First-principles data

crystal & case & functional & remark & result \\
\hline
α-cristobalite SiO$_2$ cut along the (101) plane and hydroxylated to 4.9 Q³ Si–OH groups per nm² & etch step (*O)3SiF + NH3(g) → (*O)2SiF(NH2) + *OH (NH3 breaking the Si-O back bond), simulation cell of 1.63 nm² & HSE06-D3(BJ)//r2SCAN+rVV10 & not checked against measurements & E$_{ads}$ of the reactant (negative if bound) -0.79 eV; reaction energy from separated reactants to product 0.31 eV; reaction energy from separated reactants to product at the most favorable site found 0.22 eV \\
Si(110) surface with each topmost Si atom bonded to one H atom & etch step (*Si)(*SiH)2SiH + CF3(g) → (*Si)(*SiH)2Si• + CHF3(g) (CF3• taking H), simulation cell of 1.25 nm² & HSE06-D3(BJ)//r2SCAN+rVV10 with a ωB97M-V cluster correction & not checked against measurements & E$_{ads}$ of the reactant (negative if bound) -0.14 eV; ΔE (separated reactants → separated products) -1.27 eV; relative energy of the adsorbed product state (separated reactants = 0) -1.41 eV; desorption energy of the gas-phase product 0.13 eV \\
(0001) surface of β-Si$_3$N$_4$ covered by 6.0 NH$_2$ and 6.0 NH per nm² & reaction N-Hf(NEtMe)3* + N2H4 → N-Hf(NEtMe)2(NHNH2)* + HNEtMe (co-reactant's ligand exchange; following N-H* + Hf(NEtMe)4 → N-Hf(NEtMe)3* + HNEtMe; the grafted Hf is bonded to one NH and one NH2 of the surface), A = 1.50 nm² per surface cell & r2SCAN+rVV10 & not checked against measurements & reactant adsorption energy (negative if bound) -0.85 eV; ΔE$_{rxn}$ from the separated reactants to the separated products -0.17 eV; ΔE$_{rxn}$ from the separated reactants to the separated products, at the most favourable site found -0.48 eV; energy change from separated reactants to products still adsorbed on the surface -0.36 eV; desorption energy of the gaseous product 0.19 eV \\
Si$_{0.5}$Ge$_{0.5}$(100)-(2×1) with its dimer atoms each bearing one H & etch step (*Si)2(*SiH)GeF + HF(g) → (*Si)(*SiH)GeF2 + *SiH (HF breaking the Ge-Si back bond), Ge site, starting bonds (Å): F 1.76, Si 2.40, Si 2.41, Si 2.45, cell 1.22 nm² & r2SCAN+rVV10 & not checked against measurements; one random arrangement of the alloy & reactant adsorption energy before reaction (negative means binding) -0.56 eV; reaction energy from the separated reactants to the product -0.15 eV \\
Ge(100)-(2×1), with one Cl on each dimer atom & etch step H(g) → H (on its neighbour Ge), with the surface's Ge-Ge parted (the first reaction of H• near the Ge-Ge back bond of (*Ge)2GeCl2; once the site has reacted with 1 Cl2), 1.28 nm² cell & rev-vdW-DF2//r2SCAN+rVV10 & not checked against measurements; includes the strain of a crowded layer & reactant adsorption energy before reaction (negative means binding) -0.07 eV; reaction energy from the separated reactants to the product -1.23 eV \\